Simulation summary

[r2SCAN+rVV10] Pd₃Cu₂ (R-3m), at 8 GPa: density of states N(E) averaged over approximately E_F ± 0.2 eV = 0.799 states/eV per atom
[HSE06] KCu₄P₃ (R-3m): density of states N(E) averaged over approximately E_F ± 0.2 eV = 0.350 states/eV per atom
[LAK] V₂GaC (R3m): density of states N(E) averaged over approximately E_F ± 0.2 eV = 0.544 states/eV per atom, Fermi velocity averaged over the Fermi surface = 3.215 10⁵ m/s
[BLYP] Ni₃SnN (Pm-3m), -3% biaxial strain in the (111) plane: density of states N(E) averaged over approximately E_F ± 0.2 eV = 0.800 states/eV per atom, energy difference ΔE with respect to the unstrained lattice = 7.301 meV per atom, average in-plane normal stress (+ tensile, − compressive) = -3.260 GPa
[WC] Ti₃Rh₂Pd (P4/mmm): density of states N(E) averaged over approximately E_F ± 0.2 eV = 1.310 states/eV per atom, maximum atom-resolved spin moment = 0.001 Bohr magnetons
[MS2] TaAs (Immm): density of states N(E) averaged over approximately E_F ± 0.2 eV = 0.535 states/eV per atom, Fermi velocity averaged over the Fermi surface = 4.956 10⁵ m/s
[r2SCAN+SOC] AgCu₂SbTe₄ (I-42m), at 6 GPa: density of states N(E) averaged over approximately E_F ± 0.2 eV = 0.117 states/eV per atom
[LDA] Pd₂In₂Sn (P-3m1): density of states N(E) averaged over approximately E_F ± 0.2 eV = 0.287 states/eV per atom
[HSE06] Zr₂VRh (P4/mmm), on the lattice of Ta2VRh: density of states N(E) averaged over approximately E_F ± 0.2 eV = 0.802 states/eV per atom, Fermi velocity averaged over the Fermi surface = 4.173 10⁵ m/s
[LDA (VWN)] Pd₃Au (I4/mmm), -0.75% biaxial strain in the (100) plane: density of states N(E) averaged over approximately E_F ± 0.2 eV = 1.638 states/eV per atom, Fermi velocity averaged over the Fermi surface = 2.362 10⁵ m/s
[HSE06] MoP₂ (Cmc2₁), +2% biaxial strain in the (100) plane, other dimensions held: density of states N(E) averaged over approximately E_F ± 0.2 eV = 0.108 states/eV per atom, energy difference ΔE with respect to the unstrained lattice = 17.14 meV per atom, average in-plane normal stress (+ tensile, − compressive) = 9.145 GPa
[HSE06] Ba₂SrSc (P4mm): density of states N(E) averaged over approximately E_F ± 0.2 eV = 1.157 states/eV per atom, Fermi velocity averaged over the Fermi surface = 2.007 10⁵ m/s
[r2SCAN] SnSi₂ (Imma), -2.25% biaxial strain in the (001) plane: density of states N(E) averaged over approximately E_F ± 0.2 eV = 0.123 states/eV per atom, energy difference ΔE with respect to the unstrained lattice = 9.701 meV per atom, average in-plane normal stress (+ tensile, − compressive) = -2.756 GPa
[HSE06] BaTiMnAs₂O (Pmmm): density of states N(E) averaged over approximately E_F ± 0.2 eV = 0.157 states/eV per atom, spin polarization ratio near the Fermi energy = 9.21 %, maximum atom-resolved spin moment = 4.066 Bohr magnetons
[PBEsol] L12 Pt₃In (Pm-3m), +3.6% uniaxial strain along [001], other dimensions held: density of states N(E) averaged over approximately E_F ± 0.2 eV = 0.795 states/eV per atom, Fermi velocity averaged over the Fermi surface = 3.725 10⁵ m/s, energy difference ΔE with respect to the unstrained lattice = 18.68 meV per atom, stress along the uniaxial loading direction (positive for tension) = 9.793 GPa
[PBEsol] TiAlO3 (R-3), +1% biaxial strain in the (0001) plane: density of states N(E) averaged over approximately E_F ± 0.2 eV = 0.400 states/eV per atom, spin polarization ratio near the Fermi energy = 98.50 %, maximum atom-resolved spin moment = 0.702 Bohr magnetons, energy difference ΔE with respect to the unstrained lattice = 2.546 meV per atom, average in-plane normal stress (+ tensile, − compressive) = 4.177 GPa
[r2SCAN+rVV10] Ni₂CuAl₄ (I4/mmm), on the lattice of Ni2CuZn4: density of states N(E) averaged over approximately E_F ± 0.2 eV = 0.324 states/eV per atom, maximum atom-resolved spin moment = 0.000 Bohr magnetons
[LDA] Nb₄Pd (C2/m): density of states N(E) averaged over approximately E_F ± 0.2 eV = 0.893 states/eV per atom
[r2SCAN+rVV10] Ru₂CuAl (I4/mmm), on the lattice of Pt2CuAl: density of states N(E) averaged over approximately E_F ± 0.2 eV = 1.427 states/eV per atom, Fermi velocity averaged over the Fermi surface = 3.110 10⁵ m/s
[r2SCAN] Sc₂TaPt₃ (Immm): density of states N(E) averaged over approximately E_F ± 0.2 eV = 0.456 states/eV per atom
[optB86b-vdW] WAu3 (Pmmm), on the lattice of WPt3: density of states N(E) averaged over approximately E_F ± 0.2 eV = 0.550 states/eV per atom, Fermi velocity averaged over the Fermi surface = 4.558 10⁵ m/s
[PBEsol] Pt₅In (P-62m), +0.8% biaxial strain in the (0001) plane: density of states N(E) averaged over approximately E_F ± 0.2 eV = 1.078 states/eV per atom, energy difference ΔE with respect to the unstrained lattice = 1.707 meV per atom, average in-plane normal stress (+ tensile, − compressive) = 2.187 GPa
[r2SCAN] Au₂In₃Ag (P-4m2): density of states N(E) averaged over approximately E_F ± 0.2 eV = 0.354 states/eV per atom, Drude ħω_p (rms average over x, y and z) = 7.160 eV, ħω_p,ab = 7.348 eV, ħω_p,c = 6.767 eV, direction-averaged ρλ = 11.32 10⁻¹⁶ Ω m², basal-plane ρλ = 10.85 10⁻¹⁶ Ω m²
[MS-PBEl] Nb₂TaMo₄ (R3m): density of states N(E) averaged over approximately E_F ± 0.2 eV = 0.508 states/eV per atom
[HSE06] Hf₂InGa (Amm2): density of states N(E) averaged over approximately E_F ± 0.2 eV = 0.450 states/eV per atom, Fermi velocity averaged over the Fermi surface = 6.843 10⁵ m/s
[PBEsol] HfTi₂Li₃ (P4/mmm): density of states N(E) averaged over approximately E_F ± 0.2 eV = 1.194 states/eV per atom, spin polarization ratio near the Fermi energy = -9.01 %, maximum atom-resolved spin moment = 0.323 Bohr magnetons
[r2SCAN] LiRh2In (Fm-3m): density of states N(E) averaged over approximately E_F ± 0.2 eV = 0.634 states/eV per atom, Fermi velocity averaged over the Fermi surface = 5.704 10⁵ m/s
[PBEsol] Sc₃CoPt₂ (P4/mmm): density of states N(E) averaged over approximately E_F ± 0.2 eV = 0.509 states/eV per atom, spin polarization ratio near the Fermi energy = 5.81 %, maximum atom-resolved spin moment = 0.710 Bohr magnetons
[PBEsol] Pt₃Cd (Pm-3m), +0.8% biaxial strain in the (001) plane: density of states N(E) averaged over approximately E_F ± 0.2 eV = 0.903 states/eV per atom, Fermi velocity averaged over the Fermi surface = 4.374 10⁵ m/s, energy difference ΔE with respect to the unstrained lattice = 1.194 meV per atom, average in-plane normal stress (+ tensile, − compressive) = 1.454 GPa
[WC+SOC] Mo₂Ru (I4/mmm): density of states N(E) averaged over approximately E_F ± 0.2 eV = 1.252 states/eV per atom, Fermi velocity averaged over the Fermi surface = 4.057 10⁵ m/s
[TASK] TiCr₅ (C2/m), -0.8% biaxial strain in the (010) plane: density of states N(E) averaged over approximately E_F ± 0.2 eV = 0.584 states/eV per atom
[HSE06] TiZrV₂N₄ (P3m1): density of states N(E) averaged over approximately E_F ± 0.2 eV = 0.347 states/eV per atom